First-principles data

LiAg₂PSe₄ in I4̄2m | M06-SX (remark: doubtful: it includes the strain energy of another functional's geometry) | ΔE_mix vs. I4̄2m Li₃PSe₄ and I4̄2m Ag₃PSe₄ 7.521 meV per atom